harmonic transition-state theory on rev-vdW-DF2 run on elementary step HCOOH* → HCO* + OH* on Mo(321) at an Cl precoverage of 7.2 nm⁻², in-plane cell area 1.11 nm² (remark: this method missed its lab check on clean surfaces' barriers; any barrier to entering the layer is left out) finished: log10 of the reactive sticking probability at 300 °C, assuming no blocking by the layer = -0.2
harmonic transition-state theory on rev-vdW-DF2 run on reaction Si2Cl6* → 2 SiCl3* on Si-terminated tetragonal MoSi2(112) precovered with 16.9 Si per nm², in-plane cell area 1.24 nm² (remark: this method missed its lab check on clean surfaces' barriers; the layer has a lower arrangement that the search missed; the surface itself rearranges; counts from the reactant's rearranged layer; a lower path, on which other bonds change too, may exist; DFT didn't follow the whole path; may be too fast, as any rise to the separated fragments isn't counted) finished: log10 of the reactive sticking coefficient at 300 °C = -5.2
harmonic transition-state theory on rev-vdW-DF2 run on reaction Ru(CH2CHCHCH2)(PhEt)* → Ru(PhEt)* + CH2CHCHCH2* on Ru(0001) precovered with 5.0 O per nm², 1.59 nm² cell, PhEt: ethylbenzene (remark: this method missed its lab check on clean surfaces' barriers; the barrier may be far too high, as the path may not begin at the reactant's lowest pose; DFT didn't follow the whole path; may be too fast, as any rise to the separated fragments isn't counted) finished: log10 of the reactive sticking probability at 300 °C, assuming no blocking by the layer = 0.0
harmonic transition-state theory on RPBE//rev-vdW-DF2 run on the reaction SiH3N(CH3)2* → N(CH3)2* + SiH3* on Ru/Si-terminated CsCl-type RuSi(110) precovered with 6.2 CO per nm², 0.97 nm² cell (remark: the surface itself rearranges; no saddle was found on the path; may be too fast, as any rise to the separated fragments isn't counted) finished: log10 of the reactive sticking probability at 300 °C, assuming no blocking by the layer = -15.4